fluorinated w-ZnO(10-10), 11.9 F nm⁻², Cl atom (bonded to 2 Zn of the surface) of reacted SiCl4 (split into Cl3Si (on O) and Cl (on Zn)), surface coverage 0.75 nm⁻² | r2SCAN+rVV10 (remark: the surface is metastable, as it has a lower form; other products may be lower) | shortest adsorbate–surface Cl–Zn distance: 2.27 Å | largest Cl(adsorbate)–Zn(surface) bond distance: 2.30 Å | Δz above the uppermost heavy atom of the adsorbate-free surface: 0.2 Å